{"compound": "Ti(cyclo[CCHCHCHCHCH]) adsorbed on Al-terminated γ-TiAl(110)", "method": "rev-vdW-DF2", "shortest bond from adsorbate Ti to surface Ti [Å]": 2.63, "shortest bond from adsorbate Ti to surface Al [Å]": 2.73, "shortest bond from adsorbate C to surface Al [Å]": 2.01, "longest Ti-C bond length within the adsorbate [Å]": 2.40, "longest C-C bond length within the adsorbate [Å]": 1.46}
{"compound": "Ti(CH3)Cl* on Al-terminated Al3Ti(110)", "method": "rev-vdW-DF2", "shortest bond from adsorbate Ti to surface Ti [Å]": 2.60, "shortest bond from adsorbate Ti to surface Al [Å]": 2.72, "shortest bond from adsorbate C to surface Al [Å]": 2.22, "shortest bond from adsorbate Cl to surface Al [Å]": 2.52, "Ti-C bond length within the adsorbate [Å]": 2.14, "longest C-H bond length within the adsorbate [Å]": 1.12}
{"compound": "TiCl3 adsorbed on Si-terminated C54-TiSi2(111)", "method": "rev-vdW-DF2", "shortest bond from adsorbate Ti to surface Ti [Å]": 2.83, "shortest bond from adsorbate Ti to surface Si [Å]": 2.96, "longest Ti-Cl bond length within the adsorbate [Å]": 2.24}